DFT results

Al8AsP7 in P3m1
functional: PBE+D3(BJ)
remark: doubtful: it includes the strain energy of another functional's geometry
formation energy: -0.58 eV/atom

NaBaP in P-62m, (10-10) surface plane, 20.4 Å thick
functional: HSE06@PBE
computed band gap: 1.17 eV